DFT results

Q: What does optB86b-vdW give for Ta3TiVC5 (R3m)?
A: The density of states within about 0.4 eV of the Fermi energy is 0.364 states/eV per atom.

Q: What does PBEsol give for ordered Al0.5Ga0.5 (#166) (under -1.5% of biaxial strain in the (0001) plane ({111} on the underlying cubic axes))?
A: The lattice parameter a is 2.891 Å and the length of lattice vector c is 13.74 Å.

Task: estimate the PET-OMat-S (machine-learned potential) result for Cu3Ni7 (#12).
Answer: volume 11.0 Å³/atom

Q: What does HSE06 give for the Al_Zn defect (site 3 of 8) in ordered ZnS0.5Se0.5 (#1) (1 in 16)?
A: The computed largest energy gap near the Fermi level is 2.515 eV and the computed occupied-unoccupied gap is 0.000 eV.